| crystal | symmetry | system | functional | result |
|---|---|---|---|---|
| B3 BeS | - | (001) in-plane biaxial strain of +3% | r²SCAN | energy relative to the unstrained cell 13.25 meV/atom; mean in-plane stress, positive in tension 4.782 GPa |
| GeTiO4 | Cc, No. 9 | (100) biaxial strain, ε_∥ = +2%, ε_⊥ = 0 | r²SCAN+D3(BJ)-ATM+SOC | energy relative to the unstrained cell 0.851 meV/atom; mean in-plane stress, positive in tension 0.335 GPa |
| KCN | Pmmn | +2.25% shear strain between [001] and [100] | LDA | energy relative to the unstrained cell 0.113 meV/atom; shear stress 0.085 GPa |
| ordered Mg0.4Zn0.6O | I-4m2, No. 119 | (001) biaxial strain, ε_∥ = -3%, ε_⊥ = 0 | PET-OMat-S+D3(BJ) (machine-learned potential) | energy relative to the unstrained cell 19.82 meV/atom; mean in-plane stress, positive in tension -9.353 GPa |
| Si3C | C2/m, No. 12 | (001) in-plane biaxial strain of -1.5% | Tersoff (force field) | energy relative to the unstrained cell 4.662 meV/atom; mean in-plane stress, positive in tension -3.496 GPa |
| H6O2ICl | R3m, No. 160 | (0001) in-plane biaxial strain of -2% | r²SCAN+rVV10 | energy relative to the unstrained cell 1.231 meV/atom; mean in-plane stress, positive in tension -0.661 GPa |
| Na2CuAs | Cmcm, No. 63 | +2% uniaxial deformation along [001], cell otherwise fixed | SevenNet-l3i5 (machine-learned potential) | energy relative to the unstrained cell 1.256 meV/atom; uniaxial stress, positive in tension 0.912 GPa |
| Ca2PdAu | Fm-3m, No. 225 | (110) biaxial strain, ε_∥ = +1%, ε_⊥ = 0 | PET-OMat-S (machine-learned potential) | energy relative to the unstrained cell 1.604 meV/atom; mean in-plane stress, positive in tension 1.079 GPa |